First-principles data

compound, symmetry, system, method, remark, electronic density of states near the Fermi level (within about 0.4 eV) [states/eV per atom]
TaNbC2, "P-6m2, no. 187", -, GGA-PBE, -, 0.417
NbCoPtAl, "Pmmm, no. 47", -, DFT-LDA, "doubtful: the average over energy may be far from the value at the Fermi level itself, and can even change the other way", 1.050
KLaTiRuO6, "P4mm, no. 99", "superlattice, 1/1 stacking", GGA-PBEsol, -, 0.337
WMoP2Sb2, Cm, -, r2SCAN meta-GGA, -, 0.415